First-principles data

DFT-HSE06 gives Mg4La2PtAg [Amm2, orthorhombic] an electronic DOS in a window of about ±0.2 eV centered on the Fermi energy of 0.431 states/eV per atom.
DFT-r2SCAN gives the (100) surface of PdGaAl [I4mm] (8.3 Å film) an electronic DOS in a window of about ±0.2 eV centered on the Fermi energy of 0.267 states/eV per atom.
DFT-r2SCAN predicts that the (110) Y2Cu2Ga surface [Cmmm, orthorhombic] (11.6 Å thick) has an electronic DOS in a window of about ±0.2 eV centered on the Fermi energy of 0.582 states/eV per atom.
DFT-PBEsol gives the (010) SnGe4C surface [Cm, monoclinic] (5.7 Å thick) an electronic DOS in a window of about ±0.2 eV centered on the Fermi energy of 0.505 states/eV per atom.
WC gives TiRuCoGe [F-43m, cubic] an electronic DOS in a window of about ±0.2 eV centered on the Fermi energy of 0.512 states/eV per atom, a mean carrier speed at the Fermi energy of 2.444 10⁵ m/s, a spin polarization near the Fermi level of 80.36 % and a largest on-site spin moment of 0.785 Bohr magnetons.
DFT-r2SCAN predicts that a film with its surfaces parallel to the (100) planes of Pd2Au6Al (slab thickness of about 14 Å, indexed in the ordered cell, Au atoms nearest the surface replaced with Pt) has an electronic DOS in a window of about ±0.2 eV centered on the Fermi energy of 0.374 states/eV per atom.
r2SCAN+D4 predicts that the (10-10) MgIn2P2 surface [P6_3/mmc, hexagonal] (13.6 Å thick) has an electronic DOS in a window of about ±0.2 eV centered on the Fermi energy of 0.418 states/eV per atom.
DFT-PBEsol predicts that the (001) surface of Pd5AuIn6 [P2/m] (14.0 Å film) has an electronic DOS in a window of about ±0.2 eV centered on the Fermi energy of 0.365 states/eV per atom.
optPBE-vdW gives the (110) surface of ZrTa4C5 [I4/mmm] (9.0 Å film) an electronic DOS in a window of about ±0.2 eV centered on the Fermi energy of 0.273 states/eV per atom.
DFT-PBEsol predicts that L12 TaRh3 has an electronic DOS in a window of about ±0.2 eV centered on the Fermi energy of 0.517 states/eV per atom and a mean carrier speed at the Fermi energy of 5.390 10⁵ m/s.
vdW-DF3-opt2 gives the (10-10) Y3RhAl3Sn2 surface [P-62m, hexagonal] (12.4 Å thick) an electronic DOS in a window of about ±0.2 eV centered on the Fermi energy of 0.487 states/eV per atom.
DFT-r2SCAN gives the (0001) Au6Zn8Ga surface [R-3, rhombohedral] (10.7 Å thick) an electronic DOS in a window of about ±0.2 eV centered on the Fermi energy of 0.350 states/eV per atom.
DFT-HSE06 predicts that the (010) surface of Au8Ag3Al2 [Cmmm] (14.9 Å film) (remark: doubtful) has an electronic DOS in a window of about ±0.2 eV centered on the Fermi energy of 0.197 states/eV per atom.
DFT-r2SCAN predicts that the (110) surface of Ti5Ru3 [P4/mmm] (8.6 Å film) has an electronic DOS in a window of about ±0.2 eV centered on the Fermi energy of 0.667 states/eV per atom.
r2SCAN+SOC gives the (10-10) TiPdSi surface [P-62m, hexagonal] (14.7 Å thick) an electronic DOS in a window of about ±0.2 eV centered on the Fermi energy of 0.714 states/eV per atom.
HSE12 predicts that the (10-10) ScZr8 surface [P6/mmm, hexagonal] (22.3 Å thick) has an electronic DOS in a window of about ±0.2 eV centered on the Fermi energy of 0.642 states/eV per atom.
DFT-PBEsol predicts that Mg4Bi2N [I4/mmm] has an electronic DOS in a window of about ±0.2 eV centered on the Fermi energy of 0.345 states/eV per atom, a G_H of 17.49 GPa, a Young's modulus E in the Hill approximation of 47.81 GPa, a second-order elastic constant C11 of 88.83 GPa, a second-order elastic constant C12 of 54.30 GPa and a second-order elastic constant C13 of 37.98 GPa.
BEEF-vdW gives Fe2NiTe2 [Ibam, orthorhombic] an electronic DOS in a window of about ±0.2 eV centered on the Fermi energy of 0.964 states/eV per atom, a spin polarization near the Fermi level of -21.24 % and a largest on-site spin moment of 2.633 Bohr magnetons.
MS-B86bl predicts that the (100) surface of RuSn2 [I4/mcm] (15.9 Å film) has an electronic DOS in a window of about ±0.2 eV centered on the Fermi energy of 0.707 states/eV per atom.
TM predicts that the (010) KAu3Sn3 surface [Pmmn, orthorhombic] (11.5 Å thick) has an electronic DOS in a window of about ±0.2 eV centered on the Fermi energy of 0.382 states/eV per atom.
DFT-HSE06 gives the (100) Mo5Ag surface [P2/m, monoclinic] (8.0 Å thick) an electronic DOS in a window of about ±0.2 eV centered on the Fermi energy of 0.513 states/eV per atom.
DFT-HSE06 gives the (110) Co3Cu2Al8 surface [Cmmm, orthorhombic] (19.6 Å thick) an electronic DOS in a window of about ±0.2 eV centered on the Fermi energy of 0.262 states/eV per atom.
DFT-r2SCAN predicts that a film with its surfaces parallel to the (001) planes of V4Pd5 (thickness ≈ 7 Å, Pt substituted for the outermost Pd) (remark: doubtful: the cell isn't fully relaxed) has an electronic DOS in a window of about ±0.2 eV centered on the Fermi energy of 0.962 states/eV per atom, a spin polarization near the Fermi level of 25.19 % and a largest on-site spin moment of 2.044 Bohr magnetons.
DFT-PBEsol predicts that the (100) Fr2WOCl5 surface [I4mm, tetragonal] (7.1 Å thick) has an electronic DOS in a window of about ±0.2 eV centered on the Fermi energy of 0.538 states/eV per atom.
DFT-r2SCAN predicts that a film with its surfaces parallel to the (0001) planes of Co2Se3 (thickness ≈ 10 Å, Cr substituted for the outermost Co) (remark: doubtful: the cells may differ in a second way, such as a distortion that only some of them made, so their differences needn't come from the stated change) has an electronic DOS in a window of about ±0.2 eV centered on the Fermi energy of 0.340 states/eV per atom.
DFT-HSE06 predicts that a (110) film of Zr2MnRh (about 11 Å thick, with Fe for the outermost Mn) has an electronic DOS in a window of about ±0.2 eV centered on the Fermi energy of 0.447 states/eV per atom.
rMS-RPBEl gives MgHf2Ni2 [P4/mbm, tetragonal] an electronic DOS in a window of about ±0.2 eV centered on the Fermi energy of 0.679 states/eV per atom.
DFT-PBEsol predicts that the (010) surface of Ca3Pt2Au [Cmmm] (14.7 Å film) has an electronic DOS in a window of about ±0.2 eV centered on the Fermi energy of 0.318 states/eV per atom.
DFT-r2SCAN predicts that the (110) Y3Au2Zn surface [P4/mmm, tetragonal] (5.0 Å thick) has an electronic DOS in a window of about ±0.2 eV centered on the Fermi energy of 1.038 states/eV per atom.
HISS+SOC gives the (110) surface of PdAu2Sn2Sb2 [C2/m] (11.9 Å film) an electronic DOS in a window of about ±0.2 eV centered on the Fermi energy of 0.289 states/eV per atom.
DFT-r2SCAN predicts that a (110) film of ThSb (about 11 Å thick) has an electronic DOS in a window of about ±0.2 eV centered on the Fermi energy of 0.817 states/eV per atom.
DFT-r2SCAN gives InGa3N2Sb2 [Cm, monoclinic] an electronic DOS in a window of about ±0.2 eV centered on the Fermi energy of 0.124 states/eV per atom.